Computed values

rock-salt CaTe in Fm-3m
functional: r2SCAN+rVV10
crystal density: 4.35 g cm⁻³
energy above the convex hull of competing phases: -998 meV per atom
atomization energy per atom: 4.29 eV atom⁻¹
measured: density 4.33 g/cm³ (B1), cohesive energy 662 kJ/mol (heats of formation)

ErCu6O8Cl in Fm-3m
functional: r2SCAN+U
crystal density: 6.12 g cm⁻³
energy above the convex hull of competing phases: -23 meV per atom
DOS at the Fermi level: 0.20 per eV per atom

NiMnTiO4 in P4322
functional: r2SCAN+U
crystal density: 4.84 g cm⁻³
energy above the convex hull of competing phases: 2 meV per atom

Ta5W in C2/m
functional: r2SCAN meta-GGA
crystal density: 17.07 g cm⁻³
energy above the convex hull of competing phases: 11 meV per atom
atomization energy per atom: 7.99 eV atom⁻¹
DOS at the Fermi level: 1.03 per eV per atom